Task: estimate the HSE06 result for the (110) surface of Ca5Ag (P4/mmm) (10.7 Å film) (remark: doubtful).
Answer: electronic density of states near the Fermi level (within about 0.2 eV) 0.945 states/eV per atom

Task: estimate the BEEF-vdW result for Ag9 Cu1(110) (P4/m, No. 83) (9.0 Å thick) (remark: doubtful: the cell, or its vacuum, may be too small for this result).
Answer: electron work function 4.43 eV